Calculated properties

HZO (HfZrO4) (space group P2_1/m), (010) slab, 5.4 Å slab / HSE06 (remark: doubtful: the cell's symmetry or starting geometry may have kept it from a lower structure) / E_vac − E_CBM 1.76 eV
Zr2Se3S (space group Cm), sheet, 2 layers / LDA / E_vac − E_CBM 5.50 eV
CdCl2-type CoCl2 (space group R-3m), sheet, 3 layers / HSE06 / E_vac − E_CBM 4.42 eV
NaAlSi (space group P4/nmm), (100) surface, 4.1 Å film / RPBE+D3 / E_vac − E_CBM 2.73 eV
zincblende SiGe (110) surface, H-passivated thin film, t = 3.9 Å / WC / E_vac − E_CBM 2.76 eV
Sb2SSeTe (space group R3m), ultrathin sheet, 2 monolayers / LDA (remark: doubtful) / E_vac − E_CBM 4.70 eV
W2S3Se (space group Cm), sheet, 2 layers / r2SCAN+rVV10 (remark: doubtful) / E_vac − E_CBM 4.41 eV
zincblende magnesium selenide (110) surface, 12.6 Å slab / PBE+D3(BJ) / E_vac − E_CBM 3.53 eV
4H-SiC (space group P63mc), (10-10) surface, 10.7 Å film, hydrogen-capped / HSE06@PBE / E_vac − E_CBM 2.02 eV
germanium nitride (Ge3N4), (0001) slab, thickness ≈ 8 Å, As substituted for the outermost N / r²SCAN / E_vac − E_CBM 4.60 eV
SnGe3I8 (space group R-3m), ultrathin sheet, 2 monolayers / LDA / E_vac − E_CBM 3.91 eV
La4N3H3 (100) surface (space group P2/m), 12.0 Å slab / PBE / E_vac − E_CBM 2.18 eV
InGaS2 (space group R3m), ultrathin sheet, 2 monolayers / HSE06 (remark: doubtful) / E_vac − E_CBM 3.87 eV
Bi3SbTe6, neutral Te vacancy (site 1 of 6) in a sheet, periodic cell with 20 atoms / PBEsol+D3 / E_vac − E_CBM 4.45 eV
TaVO5 (010) surface (space group P2_1/m), 3.7 Å slab / r²SCAN / E_vac − E_CBM 5.03 eV
SrCaTi2O6 (100) surface (space group I-42m), 8.1 Å slab / PBE / E_vac − E_CBM 3.77 eV
SrCaSi (001) surface (space group Pnma), 9.1 Å slab / HSE06 / E_vac − E_CBM 2.05 eV
Pb3SSeTe (11-20) surface (space group P3m1), 4.4 Å slab / PBEsol / E_vac − E_CBM 3.40 eV
lead(II) oxide (PbO) (space group Pmn2_1), ultrathin sheet, 3 monolayers / LDA (remark: doubtful: the k-points may have missed a band edge, or a crossing of bands) / E_vac − E_CBM 3.09 eV
indium antimonide-I (110) surface, 11.5 Å slab / PBEsol / E_vac − E_CBM 3.98 eV; vs measured: electron affinity = 4.59 eV (single crystal, (110) face, photoelectric threshold minus gap)
calcium chloride (CaCl2) (space group Fm-3m), (111) slab, 3.8 Å slab / r²SCAN / E_vac − E_CBM 2.01 eV
cadmium telluride (CdTe), (110) slab, thickness ≈ 9 Å, S substituted for the outermost Te / PBE / E_vac − E_CBM 4.57 eV
InAlN2 (11-20) surface (space group P3m1), 10.0 Å slab / LDA / E_vac − E_CBM 4.46 eV
AgBP2S6 (space group C2), ultrathin sheet, 3 monolayers / HSE06@PBE / E_vac − E_CBM 4.25 eV
GeBiSbTe4 (space group R3m), ultrathin sheet, 1 ML / LDA / E_vac − E_CBM 4.34 eV
SnGe (11-20) surface (space group P3m1), H-passivated thin film, t = 8.6 Å / PBE+D3 / E_vac − E_CBM 3.92 eV
tin(IV) fluoride (SnF4) (space group I4/mmm), ultrathin sheet, 3 monolayers / rev-vdW-DF2 / E_vac − E_CBM 7.58 eV
BiSbSeTe2 (space group P2_1/m), ultrathin sheet, 1 ML / HSE06@PBE / E_vac − E_CBM 4.18 eV
Al2PAs (space group R3m), (11-20) surface, 11.9 Å film / LDA / E_vac − E_CBM 4.61 eV
WMoS2Se2 (space group Cm), ultrathin sheet, 1 ML / PBE+D3(BJ) / E_vac − E_CBM 3.70 eV
CdHgS2 (11-20) surface (space group P3m1), 8.4 Å slab / RPBE / E_vac − E_CBM 4.48 eV
PbSi2C3 (space group Imm2), (100) surface, 8.2 Å film / HSE06 (remark: doubtful: the step to a band edge, which was taken from another method's bands, may not hold here) / E_vac − E_CBM 4.81 eV